| compound | space group | case | theory | remark | largest displacement magnitude among host-lattice atoms [Å] |
|---|---|---|---|---|---|
| ZnNiIrSr | R3m | neutral Ni interstitial (Ni_i), supercell size: 32 atoms | r²SCAN | - | 0.368 |
| MgSn2HgTe4 | P2/m | neutral Li interstitial, 32-atom cell | r²SCAN | - | 0.262 |
| PtCa2Ge2 | C2/m | neutral antisite Pt on the Ge sublattice (Pt_Ge) (9-fold site), supercell size: 30 atoms | r²SCAN | - | 0.168 |
| Pd9V2Y | P4/mmm | neutral Pd vacancy defect (Va_Pd) (site 1 of 4), supercell size: 24 atoms | GGA-PBEsol | - | 0.018 |
| Sr6IrRh | Amm2 | neutral Sr vacancy (site 3 of 4), 24-atom cell | r²SCAN | - | 0.539 |
| SnZnTi6 | Pm-3 | neutral interstitial H atom (H_i), supercell size: 32 atoms | r²SCAN | - | 0.062 |
| In8NiMg2 | P4/mmm | neutral interstitial B atom (B_i), supercell size: 33 atoms | r²SCAN | - | 0.310 |
| Ga9Co2Ba | P6/mmm | neutral interstitial N atom (N_i), supercell size: 24 atoms | r²SCAN | - | 0.144 |
| AuPd2Se3 | P-3m1 | neutral Pd interstitial (Pd_i), supercell size: 36 atoms | r²SCAN | - | 0.238 |
| Hf2PbBaO6 | Amm2 | neutral O vacancy defect (v_O) (4-fold site), supercell size: 40 atoms | r²SCAN | - | 0.717 |
| Ag7Au | Fm-3m | neutral interstitial O atom (O_i), supercell size: 32 atoms | r²SCAN | - | 0.244 |
| ordered Ge2.5Si2.5C | P1 | neutral interstitial Li atom (Li_i), supercell size: 48 atoms | r²SCAN | doubtful: a reported test of magnetic order or of stability may not show what is said of it | 1.467 |